Simulation summary

Q: What does r²SCAN give for N at the Σ9 (221)[1-10] symmetric tilt grain boundary in bcc Mo (one solute atom per 0.89 nm²) (remark: this method missed its lab check)?
A: The segregation energy from an interstitial site in bulk Mo (negative if bound) (most stable site) is -2.38 eV.

Task: estimate the GGA-PBEsol result for N at the coincidence interface of Mo(110) with TiN(001) (one solute atom per 0.84 nm², matched at 12:10 surface cells, rotated by 26.2°, TiN strained by -1.9% and -4.1%) (remark: not checked against measurements; an idealized interface, with no sites tried inside the TiN).
Answer: segregation energy from an interstitial site in bulk Mo (negative if bound) (most stable site) -2.27 eV